Simulation summary

Crystal & Case & Theory & Remark & Result \\
\hline
clean Ge(001)-2×1 & reaction GeH3CH3(g) → GeH2CH3* + H* (dissociative adsorption) at the two atoms of one dimer (bare Ge and bare Ge), 2.56 nm² cell & r²SCAN+rVV10 & this method missed its lab check on barriers & activation energy from the adsorbed state 0.64 eV; ΔE‡ measured from the infinitely separated reactants 0.07 eV; activation energy for the back reaction 1.83 eV; effective energy barrier (largest climb from any state to any later state on the path) 0.64 eV \\
4H-SiC(0001), with one H on each top Si atom & etch step (*C)3Si• + HF(g) → (*C)3SiF + H(g) (the dangling bond taking F from HF), 0.98 nm² cell & HSE06-D3(BJ)//r²SCAN+rVV10 & this method missed its lab check on barriers; a lower path may exist; on the hexagonally stacked one of this polytype's two terraces; semilocal DFT tends to lower or remove radicals' barriers & activation energy from the adsorbed state 1.05 eV; transition-state energy minus the sum of the isolated reactant energies 0.85 eV; reverse activation barrier with respect to the adsorbed final state 1.28 eV \\
hydroxylated α-cristobalite SiO$_2$(101) with 4.9 single silanols per nm² & reaction O-H* + BCl3 → O-BCl2* + HCl (first ligand exchange), 1.63 nm² cell & ωB97M-V//r²SCAN+rVV10 with a CCSD(T) cluster correction & r2SCAN+rVV10 missed its lab check on barriers; a lower path may exist; other bonds change too & activation energy from the adsorbed state 0.41 eV; overall reaction barrier, maximum energy rise from any state to a subsequent state, including product desorption 0.41 eV \\
β-Si$_3$N$_4$(0001) surface with 6.0 NH$_2$/nm² and 6.0 NH/nm² & reaction N-H* + ZrCp(NMe2)3 → N-Zr(NMe2)3* + CpH (first ligand exchange), 1.50 nm² cell & HSE06-D3(BJ)//r²SCAN+rVV10 with a ωB97M-V cluster correction & r2SCAN+rVV10 missed its lab check on barriers; a higher saddle may lie on the way & activation energy from the adsorbed state 2.29 eV; energy of the activated complex with the isolated reactants taken as zero 1.45 eV; reverse activation barrier E$_a$,r with respect to the adsorbed products 1.24 eV; effective barrier with desorption included (largest climb from any state to a later one along the reaction path) 2.29 eV \\
Si(110) with H termination away from the reaction site & reaction Si3H8(g) → Si2H5* + SiH3* (dissociative adsorption) at two top atoms that face each other across a trough (bare Si and bare Si), 1.25 nm² cell & rev-vdW-DF2//r²SCAN+rVV10 & r2SCAN+rVV10 missed its lab check on barriers & activation energy from the adsorbed state 0.47 eV; ΔE‡ measured from the infinitely separated reactants -0.09 eV; activation energy for the back reaction 2.42 eV; effective energy barrier (largest climb from any state to any later state on the path) 0.47 eV \\
bare InAs(111)B surface in its (2×2) phase & reaction AsH3(g) → AsH2* + H* (dissociative adsorption) at two atoms of one trimer (bare As and bare As), 1.92 nm² cell & RPBE//r²SCAN+rVV10 & r2SCAN+rVV10 missed its lab check on barriers & activation energy from the adsorbed state 1.60 eV; ΔE‡ measured from the infinitely separated reactants 1.78 eV; effective energy barrier (largest climb from any state to any later state on the path) 1.78 eV \\
F-covered monoclinic ZrO$_2$(-111), 18.0 F atoms/nm² & ligand transfer F* + AlCl(CH3)2 → Cl* + AlF(CH3)2, which hands Cl to a top Zr atom (originally bonded to 5 F and 3 O; already with 2 Cl in place of as many F), 1.33 nm² cell & ωB97M-V//r²SCAN+rVV10 & r2SCAN+rVV10 missed its lab check on barriers; the starting surface has a lower form; the surface is metastable, as it has a lower form & activation energy from the adsorbed state 0.78 eV; relative energy of the transition state, with the separated reactants as zero -0.72 eV; reverse barrier height referenced to the adsorbed products 0.32 eV \\